DFT results

When tetragonal LaAuN (#129) is calculated with MS0, the density of states within about 0.4 eV of the Fermi energy is 0.306 states/eV per atom.